| Compound | Symmetry | System | Functional | Result |
|---|---|---|---|---|
| rhombohedral Ca3 O6 U1 | No. 148 | - | HSE06 | calculated Eg (direct) 4.24 eV; bandgap calculated with spin–orbit coupling (SOC) 3.87 eV; density ρ 4.96 g/cm3; energy relative to competing phases -48 meV per atom |
| triclinic Al1 Ga7 O12 | No. 2 | - | r2SCAN | shear elastic modulus 84 GPa; tensile modulus 218 GPa |
| rhombohedral Ba1 O2 Tl2 | No. 166 | - | r2SCAN | V/N 23.1 Å^3/atom |
| Ba2NpO5 | C2/c | - | r2SCAN | density ρ 6.82 g/cm3; energy relative to competing phases -23 meV per atom; cohesive energy 6.08 eV atom⁻¹ |
| orthorhombic Mg3 O8 V2 | No. 64 | - | r2SCAN0 | total magnetic moment per atom 0.00 μB/atom |
| orthorhombic N1 Ni1 Sr1 | No. 62 | - | r2SCAN | density ρ 5.11 g/cm3; energy relative to competing phases -36 meV per atom; cohesive energy 4.40 eV atom⁻¹; N(EF) 0.07 per eV per atom |
| hexagonal Ba3 Ir2 Mg1 O9 | No. 194 | - | r2SCAN | bulk modulus K 121 GPa |
| rhombohedral Ca2 O8 Pt3 | No. 166 | temperature: 300, mass of: Pt, mass: 72.6 | Boltzmann equation in r2SCAN, with Pt's mass set to 72.6 | directionally averaged κL at 300 K from the r2SCAN phonon BTE with one element's mass altered 29.09 W m⁻¹ K⁻¹; r2SCAN Boltzmann-transport lattice thermal conductivity κl along the best-conducting direction at 300 K after mass substitution on one element 34.21 W m⁻¹ K⁻¹; lattice thermal conductivity along the least conductive direction at 300 K (BTE, r2SCAN, one element's atomic mass modified) 18.84 W m⁻¹ K⁻¹; κ_lat anisotropy ratio (max/min) at 300 K from the r2SCAN phonon BTE with mass substitution on a single element 1.82; mean phonon thermal conductivity of the isotopically pure crystal at 300 K from the Boltzmann transport equation in r2SCAN, with the mass of one element altered 29.39 W m⁻¹ K⁻¹; average phonon linewidth-to-frequency ratio at 300 K from the r2SCAN Boltzmann transport equation with the mass of one element modified 0.63 % |